| Compound | Symmetry | Method | Result |
|---|---|---|---|
| Y2PdSi3 | P6/mmm | r²SCAN | interband contribution to ε2 at 0.5 eV 25; interband contribution to ε2 at 0.75 eV 14; interband contribution to ε2 at 1 eV 12; interband contribution to ε2 at 1.25 eV 14; interband contribution to ε2 at 1.5 eV 15; interband contribution to ε2 at 2 eV 24 |
| Zr3GaO | Cmcm | r²SCAN | interband contribution to ε2 at 3 eV 13; interband contribution to ε2 at 5 eV 7.5 |
| Ge5Te6 | C2/m | r²SCAN+rVV10 | interband contribution to ε2 at 3 eV 19; interband contribution to ε2 at 5 eV 3.5 |
| Zr2GeSiSe2 | P-4m2 | r²SCAN | interband contribution to ε2 at 3 eV 14; interband contribution to ε2 at 5 eV 14 |
| La8Ge3PTe4 | R-3m | r²SCAN+rVV10 | interband contribution to ε2 at 3 eV 9.3; interband contribution to ε2 at 5 eV 8.9 |
| Li5Tl2 | R-3m | r²SCAN | interband contribution to ε2 at 3 eV 10; interband contribution to ε2 at 5 eV 2.7 |
| Y3RhTe | P2_1/m | r²SCAN+rVV10 | interband contribution to ε2 at 3 eV 9.6; interband contribution to ε2 at 5 eV 7.7 |
| Hf6P2N | C2/m | r²SCAN | interband contribution to ε2 at 3 eV 14; interband contribution to ε2 at 5 eV 8.3 |